First-principles data

MgPb$_{3}$SnTe$_{5}$ [R3m, #160], ordered R3m structure with 7% unlike-atom pairs by MACE-MPA-0 (machine-learned potential) → energy relative to the R3m order with 29% unlike pairs 4.946 meV/atom